DFT results

forsterite (Mg2SiO4) [Pnma, no. 62] | r²SCAN+rVV10 | formation energy -3.13 eV per atom [experiment: formation enthalpy = -2174 kJ/mol (298 K)]
Mo4Y2O15 [P2_1/c, no. 14] | BEEF-vdW | formation energy -2.48 eV per atom